r2SCAN gives the (101) surface of YMn2Ge2 in I4/mmm (ending in Ge over Mn) a surface formation energy of 1.40 J/m2.

r2SCAN+U gives a (10-10)-oriented surface of BaMn2F6 (barium manganese fluoride) in P-31m (terminated by a half-occupied layer of BaF2, with Mn beneath) a surface formation energy of 0.59 J/m2.

r2SCAN predicts that a (1 0 1)-oriented surface of NdNi2Si2 (neodymium nickel silicide) in I4/mmm (terminated by a half-occupied layer of Nd, with Ni beneath) has a surface formation energy of 1.82 J/m2.

r2SCAN+U predicts that a (1 1 0)-oriented surface of Na2TiCl4 (sodium titanium chloride) in Pbam (Na-terminated, with Cl beneath) has a surface formation energy of 0.31 J/m2.

r2SCAN+U+rVV10 gives the (0001) surface of Cs3Cr2Br9 in P63/mmc (ending in Cs over 3 Br) a surface formation energy of 0.18 J/m2.

r2SCAN predicts that a (1 0 0)-oriented surface of tetragonal sodium thiophosphate (S-terminated, with S and Na3P beneath) has a surface formation energy of 0.32 J/m2.

r2SCAN gives the (101) surface of ErRuSi in Pnma (ending in Er over ErSi) a surface formation energy of 1.37 J/m2.

r2SCAN predicts that a (0 0 1)-oriented surface of strontium orthosilicate in Fddd (terminated by 2 O, with Sr2Si beneath) has a surface formation energy of 0.81 J/m2.

r2SCAN predicts that a (0 0 1)-oriented surface of α-zinc diphosphide (Zn-terminated, with P beneath) has a surface formation energy of 0.62 J/m2.

r2SCAN predicts that a (1 2 3)-oriented surface of Y-Zn-Al compound Y3Zn9Al2 in Immm (terminated by 2 Zn, with Zn beneath) has a surface formation energy of 1.21 J/m2.

r2SCAN gives a (1 0 1)-oriented surface of ErCo2Si2 (erbium cobalt silicide) in I4/mmm (terminated by a half-occupied layer of Er, with Co beneath) a surface formation energy of 2.41 J/m2.

r2SCAN predicts that a (1 1 2)-oriented surface of Co-Ir compound CoIr in I41/amd (CoIr-terminated, with CoIr beneath) has a surface formation energy of 2.18 J/m2.